[PBEsol] CsCl-type CdGd [Pm-3m, No. 221], in the CaCd lattice (remark: without LO-TO splitting): maximum zone-center phonon frequency (no LO-TO splitting) = 102 cm⁻¹